First-principles data

When a (110) film of MnNi2Al3 (about 8 Å thick, with In for the outermost Al) is calculated with HSEsol, the net spin moment is 0.49 Bohr magnetons per atom.
We ran MS-B86bl on the (010) facet of Al2HfPd8 (space group Immm, No. 71) (film thickness 10.3 Å) and found that its density of states within about 0.2 eV of the Fermi energy is 0.324 states/eV per atom.
We ran HSE06 hybrid DFT on neutral nitrogen at an interstitial site (N_i) in CaInPd (space group P31m, No. 157) (relative to the pure elements, supercell of 27 atoms) (remark: doubtful: it includes the strain energy of another functional's geometry) and found that its E_f is 0.82 eV.
We ran r2SCAN meta-GGA on the (100) facet of As4In5P (space group I4/mmm, No. 139) (film thickness 7.9 Å) and found that its surface energy per unit area is 0.56 J/m².
When tantalum at a substitutional site (Ta_Co) in hcp cobalt metal (1 in every 36 substituted) is calculated with r2SCAN meta-GGA (remark: doubtful: it includes the strain energy of another functional's geometry), the substitution energy is 0.58 eV.
We ran DFT (PBEsol) on AlIr2NbSr (space group I-4m2, No. 119) and found that its density of states within about 0.4 eV of the Fermi energy is 0.801 states/eV per atom.
We ran DSH on a neutral arsenic-on-phosphorus antisite (As_P) (site 3 of 3) in Al8AsP6Sb (space group Amm2, No. 38) (32-atom supercell) and found that its calculated largest E_g near the Fermi energy is 1.706 eV and its calculated energy separation between the highest filled and lowest empty states is 1.706 eV.
We ran vdW-DF2 on a neutral gallium-on-phosphorus antisite (Ga_P) in AsGa4PSb2 (space group Pmm2, No. 25) (relative to the pure elements, supercell of 32 atoms) (remark: doubtful: it includes the strain energy of another functional's geometry) and found that its E_f is 1.24 eV.
We ran HSE06 hybrid DFT on Ga substituting for Zn in NaZnP (space group P63/mmc) (1 in 8) and found that its calculated energy separation between the highest filled and lowest empty states is 0.000 eV.
We ran LDA+U on ClH4IO2V (space group Cm, No. 8) (remark: not the ground state) and found that its max. atomic spin moment m_s is 2.601 μ_B.
We ran rev-vdW-DF2 on AuRbS2 (space group P4/mbm, No. 127) (remark: doubtful) and found that its direction-averaged hole mass m_h (harmonic mean) is 0.958 mₑ.
We ran PET-OMat-S (machine-learned potential) on Cu6Pd2Sn3 (space group C2/m, No. 12) and found that its polycrystalline shear wave velocity is 1.527 km s⁻¹ and its θ_D^el is 207.4 K.